DFT results

Q: What does rVV10 give for VF5 in P4/n (P = 3 GPa) (remark: without LO-TO splitting)?
A: The ω_max(Γ) is 742 cm⁻¹.

Q: What does GGA-PBEsol give for Fe5Al2 in R-3m (remark: without LO-TO splitting)?
A: The ω_max(Γ) is 401 cm⁻¹.

Q: What does GGA-PBEsol give for AlP in P4_2/mnm (+3% (100) biaxial strain) (remark: without LO-TO splitting)?
A: The ω_max(Γ) is 435 cm⁻¹.

Task: estimate the SevenNet-l3i5 (machine-learned potential) result for MgAu2Sn in P4/mmm (remark: without LO-TO splitting).
Answer: ω_max(Γ) 182 cm⁻¹

Q: What does r²SCAN give for Hf2Si in I4/mcm (remark: without LO-TO splitting)?
A: The ω_max(Γ) is 348 cm⁻¹.

Q: What does SevenNet-0 (machine-learned potential) give for YCd2AsO6 in R3 (remark: without LO-TO splitting)?
A: The ω_max(Γ) is 683 cm⁻¹.

Q: What does r²SCAN give for KLiPdO2 in C2/m (remark: without LO-TO splitting)?
A: The ω_max(Γ) is 580 cm⁻¹.

Q: What does r²SCAN give for In4NPAs2 in P3m1 (-1.5% biaxial strain in the (10-10) plane) (remark: without LO-TO splitting)?
A: The ω_max(Γ) is 512 cm⁻¹.

Q: What does r²SCAN give for CsAlTe2 in C2 (using the CsGaTe2 cell parameters) (remark: without LO-TO splitting)?
A: The ω_max(Γ) is 364 cm⁻¹.

Task: estimate the GGA-PBEsol result for KLi2Bi in Pmmn (remark: without LO-TO splitting).
Answer: ω_max(Γ) 374 cm⁻¹

Task: estimate the GGA-PBEsol result for SrIrRhSe6 in P312 (remark: without LO-TO splitting).
Answer: ω_max(Γ) 217 cm⁻¹

Q: What does PET-OMAD-S+D3(BJ) (machine-learned potential) give for Ga3TeSe2 in Cm (+1% biaxial strain in the (001) plane, other dimensions held) (remark: without LO-TO splitting)?
A: The ω_max(Γ) is 295 cm⁻¹.

Q: What does r²SCAN give for wurtz-stannite Cu2CdSiS4 (-0.75% axial strain in the [010] direction) (remark: without LO-TO splitting)?
A: The ω_max(Γ) is 519 cm⁻¹.

Q: What does GGA-PBEsol give for FeNi3Al4 in P4/mmm (remark: without LO-TO splitting)?
A: The ω_max(Γ) is 371 cm⁻¹.

Task: estimate the HSEsol result for NbIrCo2 in P4/mmm (-0.8% biaxial strain in the (110) plane) (remark: without LO-TO splitting).
Answer: ω_max(Γ) 277 cm⁻¹

Q: What does SevenNet-l3i5 (machine-learned potential) give for W2B3 in Imm2 (remark: without LO-TO splitting)?
A: The ω_max(Γ) is 710 cm⁻¹.